{"formula": "monoclinic Si₄C₃Ge(010)", "sg": "No. 8", "case": "4.8 Å slab", "xc": "DFT-PBE", "density of states within about 0.2 eV of the Fermi energy [states/eV per atom]": 0.307}